Ba2ClN2 (No. 15); PET-OMat-S (machine-learned potential); shear modulus (Hill average) 19.79 GPa; Young's modulus (Hill average) 49.65 GPa; Poisson's ratio (Hill average) 0.255; longitudinal speed of sound in a polycrystal 3.627 km/s; transverse speed of sound in a polycrystal 2.081 km/s; elastic Debye temperature 236.7 K
GaZn (No. 166); LDA; density of states within about 0.2 eV of the Fermi level 0.263 states/eV per atom; mean Fermi velocity 15.34 10⁵ m/s
Ga2MgSb4Si (No. 121); PBEsol (remark: without LO-TO splitting); top optical phonon 329 cm-1
ORa2Rb2S2 (No. 8); PBEsol; static permittivity 11
RaCd2P2 (P-3m1); SCAN; volume 27 Å³/atom
CdH4O2Br2 (C2/m); DSH; theoretical smallest direct gap 6.426 eV
AlCuInLiTe4 (No. 82), under uniaxial strain of +1% in the [110] direction; r2SCAN; theoretical band gap 1.5 eV
InAl2B2N5 (Imm2); LDA; volume 9 Å³/atom
MgN2Zr (No. 62); PET-OMat-S (machine-learned potential); mean lattice thermal conductivity at 300 K 20.86 W/(m K); mean lattice thermal conductivity at 300 K with a single isotope of each element 21.51 W/(m K)
OsSi4As4 (P1); PBEsol; bulk modulus 114 GPa
In2Ga2AlSb5 (I-4m2); PET-OMat-S (machine-learned potential); lowest optical phonon at the zone centre (negative if imaginary) 36.30 cm⁻¹; mean lattice thermal conductivity at 300 K 9.668 W/(m K); lattice thermal conductivity across the c axis at 300 K 10.96 W/(m K); mean lattice thermal conductivity at 300 K with a single isotope of each element 9.740 W/(m K)
chalcopyrite CuGaSe2, +2.25% biaxial strain parallel to (110), zero out-of-plane strain; HSEsol; theoretical smallest direct gap 1.236 eV; energy relative to the unstrained cell 10.69 meV/atom; mean in-plane stress, positive in tension 3.375 GPa; vs experiment: unstrained CuGaSe2 (chalcopyrite, I-42d): band gap 1.68 eV (300 K)
ordered Ba0.5Sr0.5Te (No. 166); SG4 (remark: without LO-TO splitting); top optical phonon 134 cm-1
AgCaInSi2 (No. 119); HISS (remark: doubtful); density of states within about 0.2 eV of the Fermi level 0.175 states/eV per atom
Ge2Si7Sn3 (No. 8); PET-OMat-S (machine-learned potential) (remark: without LO-TO splitting); top optical phonon 454 cm-1
Br2O2Sr2Zn (No. 12); MACE-MPA-0 (machine-learned potential); volume 22 Å³/atom